Within r2SCAN0+D4, the (11-20) Cl1 F1 Li2 surface (space group P3m1) (thickness t = 10.7 Å) is found to have a computed smallest direct gap of 8.019 eV. A neutral Cd vacancy in H2CdO2 (space group P-3m1) (under -1.6% of biaxial strain in the (0001) plane (on the ordered crystal's own axes), 45-atom cell) was studied in PBE+D3(BJ), where its net spin moment of the cell equals 1.997 μB and its largest spin moment on one atom equals 0.070 μB.